Simulation summary

Q: What does PBEsol give for a (101) film of Ca4PtAu (about 12 Å thick ({111} on the underlying cubic axes), with Sr for the outermost Ca)?
A: The workfunction is 2.52 eV.

Task: estimate the HSE06 result for the (001) surface of Co2Pt4Ni3 (C2/m) (12.8 Å film).
Answer: workfunction 4.54 eV